PBEsol gives the (001) surface of rock-salt HfC [No. 225] (11.6 Å film) a work function of 4.26 eV. Experimentally, HfC (Fm-3m) has a work function of 3.3 eV (approximate value).